Simulation summary

We ran CCSD(T)//ωB97X-D3(BJ) on gaseous WF2(OH) (name: difluoro(hydroxo)tungsten) (remark: not checked against measurements; a ground state's spin is unsure) and found that its vertical ionization potential is 8.49 eV, its first adiabatic ionization energy is 7.71 eV, its electron affinity at the fixed neutral geometry is 1.09 eV and its adiabatic electron affinity is 1.18 eV.
When monoclinic (P21/c) HfO2 with Ce on 12.5% of the cation sites, with the dopants clustered on neighbouring sites (stress-free, Hf28Ce4O64 cell) is calculated with HSE06 on r2SCAN+rVV10 geometries (remark: not checked against measurements), the energy relative to the polar orthorhombic Pca2_1 phase is -43.2 meV per formula unit.
When the Nᵢ–Oᵢ pair in 4H-silicon carbide [P6₃mc] (4H polytype, charge +2, spin 1/2, about Cs symmetry, nucleus: C with 1 N at 1.39 Å and 3 Si at 1.85 to 1.97 Å, 1.39 Å from the atom with the most spin) is calculated with r2SCAN on HSE06 geometries, the integrated spin magnetization in the atom's Voronoi volume is 0.102 electrons.
We ran scalar-relativistic MP2 on the Ti + Hg system (two neutral atoms in free space) (lowest electronic state found, spin-unrestricted) (remark: unlike r2SCAN's) and found that its difference between the numbers of majority- and minority-spin electrons at 2.6 Å is 2.